Calculated properties

When an O atom (of a hydroxyl; neighbours Ga at 1.95 Å (which has 4 O), Zn at 1.98 Å (4 O); H at 1.002 Å; 1.0 Å from the defect) at interstitial H (charge +1; as a hydroxyl; nearest metals Ga at 2.3 Å, Zn at 2.3 Å, Zn at 2.7 Å, Ga at 2.8 Å and In at 3.0 Å) in amorphous InGaZnO4 of low density (5.53 g/cm³) (1 eV broadening, energy scale calibrated to ZnO's measured peak) is calculated with LAK with a full core hole on r2SCAN geometries (remark: not checked against measurements; a learned potential made the glass), the peak cross-section of the O K-edge absorption (1st of 2 peaks) is 1.35 Mb and the peak cross-section of the O K-edge absorption (2nd of 2 peaks) is 1.46 Mb.

We ran r2SCAN with half a core hole on an O atom (neighbours Ga at 1.87 Å (which has 4 O), Ga at 1.94 Å (5 O), Ga at 1.96 Å (5 O)) in a-In-Ga-O (cation ratio In:Ga = 1:5) (defect-free, melt-quenched sample 7, broadened by 1 eV, energy scale aligned to the experimental peak of ZnO) (remark: not checked against measurements; a learned potential made the glass) and found that its peak cross-section of the O K-edge absorption (1st of 3 peaks) is 1.17 Mb, its peak cross-section of the O K-edge absorption (2nd of 3 peaks) is 1.00 Mb and its peak cross-section of the O K-edge absorption (3rd of 3 peaks) is 0.90 Mb.

We ran LAK with a full core hole on r2SCAN geometries on an O atom (neighbours Ga at 1.83 Å (which has 4 O), Ga at 1.88 Å (5 O), Ga at 2.03 Å (5 O)) in amorphous form of Ga$_{2}$O$_{3}$ (defect-free, melt-quenched sample 5, broadened by 1 eV, energy scale aligned to the experimental peak of ZnO) (remark: not checked against measurements; a learned potential made the glass) and found that its peak cross-section of the O K-edge absorption (1st of 3 peaks) is 0.97 Mb, its peak cross-section of the O K-edge absorption (2nd of 3 peaks) is 0.80 Mb and its peak cross-section of the O K-edge absorption (3rd of 3 peaks) is 0.44 Mb.

When an O atom (neighbours Ga at 1.90 Å (which has 5 O), Ga at 1.91 Å (4 O), In at 2.25 Å (6 O), In at 2.43 Å (6 O); 3.97 Å from the defect) at an O vacancy (charge +2; the missing O was bonded to 1 In and 2 Ga; nearest metals Ga at 2.1 Å, In at 2.4 Å, Ga at 2.6 Å, In at 3.3 Å and In at 3.3 Å) in a-In-Ga-O (cation ratio In:Ga = 2:1) (convolved with a 1 eV broadening function, energies calibrated on the observed peak of ZnO) is calculated with LAK with a full core hole on r2SCAN geometries (remark: not checked against measurements; a learned potential made the glass), the peak cross-section of the O K-edge absorption (1st of 3 peaks) is 0.98 Mb, the peak cross-section of the O K-edge absorption (2nd of 3 peaks) is 0.94 Mb and the peak cross-section of the O K-edge absorption (3rd of 3 peaks) is 0.38 Mb.

We ran LAK with a full core hole on r2SCAN geometries on an O atom (neighbours Ga at 1.92 Å (which has 4 O), In at 2.27 Å (6 O), Zn at 2.28 Å (5 O), In at 2.33 Å (6 O), In at 2.51 Å (6 O)) in amorphous In-Ga-Zn oxide (In:Ga:Zn = 3:2:1) (defect-free, quenched sample 5, 1 eV broadening, energy scale calibrated to ZnO's measured peak) (remark: not checked against measurements; a learned potential made the glass) and found that its peak cross-section of the O K-edge absorption (1st of 4 peaks) is 1.03 Mb, its peak cross-section of the O K-edge absorption (2nd of 4 peaks) is 0.78 Mb, its peak cross-section of the O K-edge absorption (3rd of 4 peaks) is 0.78 Mb and its peak cross-section of the O K-edge absorption (4th of 4 peaks) is 0.53 Mb.

We ran r2SCAN with a full core hole on an O atom (of a hydroxyl; neighbours Ga at 2.00 Å (which has 5 O), In at 2.19 Å (5 O), In at 2.40 Å (6 O); H at 0.986 Å; 0.99 Å from the defect) at interstitial H (charge +1; as a hydroxyl; nearest metals Ga at 2.5 Å, In at 2.6 Å, Ga at 2.6 Å, In at 2.7 Å and In at 2.9 Å) in amorphous In-Ga oxide (In:Ga = 1:2) (1 eV broadening, energy scale calibrated to ZnO's measured peak) (remark: not checked against measurements; a learned potential made the glass) and found that its peak cross-section of the O K-edge absorption (1st of 2 peaks) is 0.84 Mb and its peak cross-section of the O K-edge absorption (2nd of 2 peaks) is 1.45 Mb.